Computed values

Within MGGAC, CaAuZn [Pnma] is found to have a density of states within about 0.4 eV of the Fermi level of 0.506 states/eV per atom.

Within vdW-DF3-opt1, Sc3BiSbTe [P2/c] (2 + 2 superlattice) is found to have a density of states within about 0.4 eV of the Fermi level of 0.465 states/eV per atom.